DFT results

Within r²SCAN, Cd2Ni5Zn5 (space group P-3m1) is found to have a theoretical bandgap energy of 0.00 eV.

Within WC, the (110) face of zircon (O4SiZr) (9.4 Å film) is found to have a theoretical lowest direct bandgap of 4.331 eV.

Within PBEsol, the neutral C vacancy (V_{C}) in ordered Sn0.75Si0.25C (space group P-43m) (32-atom cell) (remark: doubtful: the moment doesn't fit the electron count, so bands are partly filled on this k-mesh) is found to have a total spin magnetic moment of the cell of 0.666 Bohr magnetons and a maximum local spin moment of 0.093 Bohr magnetons.

a (11-20)-oriented CSi7 surface (space group P3m1) (7.3 Å film) was studied in PET-MAD-S 1.6 (machine-learned potential), where its specific surface energy equals 1.02 J m⁻².

a (001)-oriented KS2Sb surface (space group C2/c) (8.9 Å film) was studied in HSE06@PBE, where its valence band maximum below the vacuum level equals 5.13 eV.

a (010)-oriented IrPd3 surface (space group P2_1/m) (5.8 Å film) was studied in LDA, where its specific surface energy equals 2.67 J m⁻².

A neutral Zn-on-Cd antisite defect (Zn_{Cd}) in ordered Cd0.5Zn0.5S0.5Se0.5 (space group Pmm2) (under +0.75% of biaxial strain in the (100) plane ({100} on the underlying tetragonal axes), 32-atom cell, from the pure elements) was studied in revPBE+D3(BJ) (remark: doubtful: it includes the strain energy of another functional's geometry), where its defect formation enthalpy ΔH_f equals -0.33 eV.

Within LDA, neutral interstitial As (As_{i}) in AlAsBiIn (space group Pm) (32-atom cell) is found to have a theoretical HOMO-LUMO energy gap ΔE_HL of 0.000 eV.

Within PBE, a (100)-oriented ordered Hf0.5Zr0.5O2 surface (space group Pmmn) (5.4 Å film) is found to have a valence band maximum below the vacuum level of 4.63 eV.

Within PBE, a (110)-oriented ordered In0.5Al0.5N surface (space group I-42d) (10.1 Å film) is found to have an electron affinity χ of 4.34 eV.

a (110)-oriented Co2Fe3Ni surface (space group P4/mmm) (6.0 Å film) was studied in PBEsol, where its average nearest-neighbour interatomic distance equals 2.382 Å, its distance between the top and bottom atomic planes of the slab equals 4.133 Å and its shortest interatomic distance equals 2.327 Å.

Within SevenNet-l3i5+D3(BJ) (machine-learned potential), ClIn2N (space group Pmn2_1) (remark: doubtful: it relaxed to a cell whose proportions differ from the given one's by over 8%; without LO-TO splitting) is found to have an ω_max(Γ) of 551 cm⁻¹.